When tetragonal Sc$_{2}$RhAl(101) in P4/mmm is calculated with r2SCAN meta-GGA, the surface energy per unit area is 1.56 J/m^2.
When orthorhombic Sc$_{2}$GaAs in Cmcm is calculated with DFT (PBEsol), the minimum eigenvalue of the electron-phonon resistivity tensor ρ$_{e}$-ph at 300 K is 26.61 micro-ohm cm, the ratio of the resistivity along the least conductive direction to that along the most conductive is 3.72, the electron-phonon resistivity at 77 K in the Ziman approximation is 5.18 micro-ohm cm, the phonon-limited temperature coefficient of resistivity α (300 K) is 0.371 % per K, the Drude transport lifetime τ$_{tr}$ at T = 300 K is 14.1 fs and the unscreened plasma energy ħω_p calculated with the PBEsol functional is 3.02 eV.
When tetragonal Fe$_{4}$Zn$_{5}$ in I4/mmm is calculated with r2SCAN meta-GGA, the E$_{form}$ is -0.01 eV/atom.
When tetragonal ordered Mg$_{0.2}$Zn$_{0.8}$S in I$\bar{4}$ (temperature: 300, grain: 20, mass of: Mg, mass: 65.4) is calculated with Boltzmann equation in r2SCAN, with Mg's mass set to 65.4, the share of κ$_{lat}$ due to interband phonon tunnelling at 300 K (r2SCAN, Boltzmann equation, mass substitution on one element) is 0.88 %, the four-phonon scattering fraction for heat-carrying modes at 300 K from the Boltzmann transport equation with r2SCAN and an altered atomic mass for one element is 16.7 %, the κ-weighted median phonon MFP at 300 K with mass substitution on one element (Boltzmann transport, r2SCAN meta-GGA) is 284.4 nm, the r2SCAN phonon thermal conductivity in the a direction at 300 K from Boltzmann transport theory with one element's mass artificially altered is 28.35 W/m·K, the r2SCAN lattice thermal conductivity κ$_{lat}$ in the b direction at 300 K from the Boltzmann transport equation with one element's mass altered is 28.35 W/m·K and the phonon thermal conductivity in the c direction at 300 K from the BTE with r2SCAN force constants and one element assigned a different mass is 26.62 W/m·K.